MS-B86bl gives PtRhFe in I4mm, No. 107 (remark: not the ground state) a formation energy of -0.15 eV per atom. HSE06 predicts that HgAg2SiSTe3 in Cm, No. 8 (remark: doubtful: it includes the strain energy of another functional's geometry) has a formation energy of -0.25 eV per atom. r²SCAN gives InGaAlSb3 in I4mm a formation energy of 0.01 eV per atom. LDA gives HfZr3CN3 in P4/mmm, No. 123 (remark: doubtful: it includes the strain energy of another functional's geometry) a formation energy of -1.91 eV per atom.